First-principles data

Crystal  System  Theory  Remark  ¹⁷⁷Hf isotropic hyperfine parameter a<sub>iso</sub> [MHz]  ¹⁷⁷Hf anisotropic hyperfine parameter b (A∥ = a + 2b) [MHz]
monoclinic HfO<sub>2</sub>  Mg<sub>Hf</sub>–W<sub>Hf</sub>, charge -2, spin 1, about C1 symmetry, nucleus: Hf with 7 O at 2.04 to 2.24 Å, 3.42 Å from the atom with the most spin  PBEsol on HSE06 geometries  hardly checked against measurements for such a metal; the isotropic part lacks core polarization  6.50  0.15